Hg3 Se2 Sn1 Te2 [P4/mmm, no. 123] was studied in PET-OMAD-S (machine-learned potential), where its ΔHf equals -0.14 eV/atom.
Au1 Ge1 Mg1 Zn2 [I4mm, no. 107] was studied in PBEsol+SOC, where its D(E) averaged from about 0.2 eV below to about 0.2 eV above EF equals 0.304 states/eV per atom.
Within PET-OMAD-S (machine-learned potential), Rb4KNaSb2 [P-6m2] is found to have an elastic stiffness coefficient c44 of 5.98 GPa, a Poisson's ratio (Hill) of 0.265, a speed of sound (longitudinal, polycrystalline) of 2.615 km/s, a vt (polycrystal) of 1.479 km/s and a θD from the mean sound velocity of 140.2 K.
Lu1 Mg3 N3 O3 Ti2 [C2/m, no. 12] was studied in SevenNet-0 (machine-learned potential) (remark: without LO-TO splitting), where its highest phonon wavenumber at q = 0 (without LO–TO splitting) equals 567 cm-1.
Within r2SCAN meta-GGA, PdPb3 [Pmmn] is found to have a crystal density of 11.23 g/cc, a ⟨dNN⟩ of 2.839 Å, an a-axis lattice constant of 3.579 Å, a b-axis lattice constant of 6.574 Å, a lattice constant c of 9.150 Å and an average first-shell bond length around the Pb site of 3.290 Å.
Within HSE06 hybrid DFT, tetragonal rutile vanadium dioxide (ε = +1.5% along [110], all other strain components zero) is found to have a magnetization M of 0.33 μ_B/atom.
Within DFT (PBEsol), Au1 Cu1 Pt1 Sc1 [Pmmm, no. 47] is found to have a D(E) averaged from about 0.2 eV below to about 0.2 eV above EF of 0.657 states/eV per atom and an average Fermi velocity of 3.777 10⁵ m/s.
Sc2TiO5 [Cmcm] (+0.8% biaxial strain in the (001) plane) was studied in DFT (PBEsol), where its atomic volume equals 12.5 Å^3/atom.